{"compound": "monoclinic Mg2Ge2As3P", "space_group": "C2", "method": "GGA-PBEsol", "conduction-band effective mass [mₑ]": 0.09}
{"compound": "trigonal Pb2SrSe3", "space_group": "P-3m1", "method": "AM05", "conduction-band effective mass [mₑ]": 0.19}
{"compound": "MgCd5S4Te2", "space_group": "Cm", "method": "GGA-PBEsol", "conduction-band effective mass [mₑ]": 0.11}
{"compound": "cubic RuTiLiSb", "space_group": "F-43m", "method": "r2SCAN meta-GGA", "conduction-band effective mass [mₑ]": 0.85}
{"compound": "cubic AlVO4 (aluminium vanadate)", "space_group": "F-43m", "method": "r²SCAN-L", "conduction-band effective mass [mₑ]": 3.59}
{"compound": "orthorhombic Ca2BaO3", "space_group": "Immm", "method": "GGA-PBEsol", "conduction-band effective mass [mₑ]": 0.59}
{"compound": "tetragonal MgLiKTe2", "space_group": "I-4m2", "method": "TASK", "conduction-band effective mass [mₑ]": 0.37}
{"compound": "CaMgTl2Br6", "space_group": "R-3", "method": "N12", "conduction-band effective mass [mₑ]": 0.56}
{"compound": "In4AlAs5", "space_group": "Imm2", "method": "mBEEF", "conduction-band effective mass [mₑ]": 0.03}
{"compound": "triclinic BaB2SiS6", "space_group": "P1", "method": "optB86b-vdW", "conduction-band effective mass [mₑ]": 0.53}
{"compound": "orthorhombic Na3KRb2Cs2S4", "space_group": "Fmm2", "method": "r2SCAN meta-GGA", "conduction-band effective mass [mₑ]": 0.31}
{"compound": "monoclinic Bi3SbS3Te3", "space_group": "Pm", "method": "rVV10", "conduction-band effective mass [mₑ]": 0.22}